Calculated properties

Compound, Case, Theory, Remark, "Shortest bond length of the N atom, to C, charge state -2 [Å]", IAO partial charge on N (charge state -2) [e]
substitutional N at the Si dangling-bond site (three C neighbours) near the interface between Al2O3 and 4H-SiC(0001), "in the 4H-SiC, 0.9 Å away from interface 1 with Al2O3, Si face (0001)", DFT-HSE06, one site in one model, 1.541, -0.60